Computed values

When TiPtCo2 (space group P2_1/m) is calculated with DFT (PBEsol), the density of states within about 0.4 eV of the Fermi level is 1.022 states/eV per atom, the spin polarisation near the Fermi level is -35.06 % and the largest spin moment on one atom is 1.063 μB.
When a neutral Ba vacancy in Ba2TiTaO6 (space group Fm-3m) (40-atom cell) is calculated with MN12-L, the density of states within about 0.4 eV of the Fermi level is 0.191 states/eV per atom.
When ScTiGe (space group P4/nmm) is calculated with DFT (r2SCAN), the density of states within about 0.4 eV of the Fermi level is 0.773 states/eV per atom.
We ran HSE12s on a neutral H interstitial in β-Hg (space group I4/mmm) (32-atom cell) (remark: doubtful) and found that its density of states within about 0.4 eV of the Fermi level is 0.205 states/eV per atom.